Q: What does LAK give for AgLiB<sub>2</sub>S<sub>4</sub> [I-4]?
A: The enthalpy of mixing ΔH<sub>mix</sub> from the I-42d end members LiBS<sub>2</sub> and AgBS<sub>2</sub> is 8.085 meV/atom.